Simulation summary

r2SCAN+SOC gives Ba4La4SbAs3 (Amm2) a density of states within about 0.4 eV of the Fermi level of 0.893 states/eV per atom and an energy of mixing from BaLaSb and BaLaAs in the I4/mmm structure of 7.363 meV/atom.

r²SCAN predicts that Co₃In₂O₈ (C2/m) has a density of states within about 0.4 eV of the Fermi level of 0.434 states/eV per atom, a spin polarisation near the Fermi level of -51.78 % and a largest spin moment on one atom of 0.328 μB.

rVV10 gives a Cl_S center (site 1 of 2) in SnPtS₂Te₂ (P3m1) (1 in 8) (remark: doubtful: it relaxed to a cell whose proportions differ from the given one's by over 8%) a density of states within about 0.4 eV of the Fermi level of 0.476 states/eV per atom.

r²SCAN predicts that a Zn_Al center (site 2 of 4) in TiCo₂Ni₃Al₄ (P4mm) (12.5% Zn) has a density of states within about 0.4 eV of the Fermi level of 0.531 states/eV per atom, a spin polarisation near the Fermi level of 12.99 %, a net spin moment of the cell of 1.852 μB and a largest spin moment on one atom of 0.519 μB.